Computed values

At the HSEsol level, the (100) face of MgCdSSe [Pmn21] (8.3 Å thick layer) shows a CBM depth below vacuum of 3.6 eV.
According to r2SCAN+D3(BJ), a two-dimensional crystal of PtPdSe4 [C2/m] (number of layers: 1) has a CBM depth below vacuum of 4.9 eV.